Calculated properties

## Cd2Zn2Te3Se (C2)
r2SCAN results
shear modulus: 19 GPa
Young's modulus: 51 GPa